Computed values

Calculations on the reaction Al(CH3CH(CH2)CH3)2(Cp)* → Al(CH3CH(CH2)CH3)(Cp)* + CH3CH(CH2)CH3* on Al/Rh-terminated RhAl(110) with harmonic transition-state theory on optB88-vdW//rev-vdW-DF2 (remark: the same calculation in rev-vdW-DF2 missed its lab check on barriers; an adsorbate's ring lies on the surface, and has nearly left its metal) yield a log10 of the rate constant of the forward reaction in s⁻¹ at 200 °C of 6.0, a log10 of the rate constant of the forward reaction in s⁻¹ at 300 °C of 7.0, a log10 of the rate constant of the forward reaction in s⁻¹ at 400 °C of 7.8 and a log₁₀(k_−1/s⁻¹), reverse step, per site with θ = 1 for each reacting adsorbate, T = 300 °C of 6.0.

Calculations on an O atom (bonded to 3 In and 1 Zn; 2.77 Å from the defect) at interstitial H (charge -1; as H on metal; nearest metals Zn at 1.9 Å, In at 2.0 Å, Zn at 2.1 Å, Zn at 2.8 Å and In at 3.3 Å) in amorphous ternary oxide containing indium and zinc in a mole ratio of 2 to 1 with LAK on r2SCAN geometries (remark: such values missed their lab check; a learned potential made the glass; usually not the lowest form at this charge) yield a ¹⁷O quadrupole coupling constant (C_Q) of 2.33 MHz.